Simulation summary

orthorhombic LaRh(010) grown on cubic InAs(100), lattice match 2; r2SCAN+rVV10 (remark: this method failed a lab check: work of separation); work of separation 1.63 J/m^2
hexagonal Ti(10-10) contact to cubic CaS(100); r2SCAN+rVV10 with HSE06 band edges (remark: this method failed a lab check: a barrier's change between two metals on one substrate); Ec − EF at the interface 0.326 eV; EF − Ev at the interface 3.07 eV
cubic LaSe(100) grown on hexagonal TiB2(10-12); r2SCAN+rVV10; work of separation 2.44 J/m^2; shortest interfacial contact distance 2.69 angstrom; contact potential difference Φ(LaSe) − Φ(TiB2) -1.21 eV
GaN/Ga0.125Al0.875N heterojunction, (0001) orientation, at the in-plane lattice constant of Al0.1875Ga0.8125N; HSE06+SOC; conduction band offset ΔEc (positive if lower in GaN) 1.12 eV; calculated energy gap of GaN 3.25 eV; calculated energy gap of Ga0.125Al0.875N 4.90 eV